Simulation summary

tetragonal CuGaSeTe (#123) by PBE+D4 => volume 20 Å^3/atom
monoclinic ordered Si0.5Ge2.5P4 (#6) by PET-OMat-S (machine-learned potential) => volume 23 Å^3/atom
B3N2P (Cm), +1.2% uniaxial strain along [010] by LDA => orientationally averaged effective hole mass (harmonic average) 0.529 m0
orthorhombic CsNaCd8Bi6 (#47), under biaxial strain of +1.5% in the (001) plane by GGA-PBE => DOS within ~0.4 eV of EF 0.292 states/eV per atom, mean in-plane normal stress in the tension-positive convention 0.183 GPa
Ruddlesden-Popper Sr2ZrO4 (I4/mmm) by LDA => volume 15 Å^3/atom
hexagonal InB7P8 (#187) by LDA (remark: doubtful: it includes the strain energy of another functional's geometry) => formation energy from the elements 0.3 eV atom⁻¹
orthorhombic Pb2ZrGeO6 (#25) by LAK => theoretical electronic band gap 3.0 eV
orthorhombic zinc silicon nitride by GGA-PBEsol => d_max from N to its first coordination shell 1.756 Å
tetragonal Pb2TiSnO6 (#123) by HSEsol => theoretical min. direct gap 2.965 eV
orthorhombic Zr2MoRu3Si3 (#38), under biaxial strain of +0.75% in the (001) plane by GGA-PBEsol => DOS within ~0.2 eV of EF 0.600 states/eV per atom, strain energy 1.802 meV per atom, mean in-plane normal stress in the tension-positive convention 2.678 GPa
tetragonal TiCr2O6 (#136) by r²SCAN => theoretical lowest unoccupied minus highest occupied band energy on the Brillouin-zone sampling grid (can exceed the band gap, 0 if smaller than 0.1 eV) 0.00 eV
tetragonal Ba2ZrTiO6 (#123), P = 8 GPa by GGA-PBE => a 5.735 Å, length of lattice vector c 4.089 Å, crystal density 6.294 g/cc, avg. NN distance rNN 2.169 Å, shortest Ti–neighbor distance in the first coordination shell 1.964 Å, d_max from Ti to its first coordination shell 2.045 Å